Computed values

| Crystal | Symmetry | System | Functional | Computed band-gap energy [eV] |
|---|---|---|---|---|
| delafossite LaCuO2 | R-3m | +3% biaxial strain in the (11-20) plane | hybrid DFT (HSE06) | 3.84 |
| orthorhombic Ta₅VCoSb | Pmm2, orthorhombic | - | rev-vdW-DF2 | 0.00 |
| orthorhombic In₃Al₂P₃Sb₂ | Imm2, orthorhombic | -1% uniaxial strain along [100] | GW (G0W0@HSE06) | 1.33 |
| triclinic C₃₆H₃₂O₄ | P-1, triclinic | at 1 GPa | HSE06+D3(BJ) | 4.21 |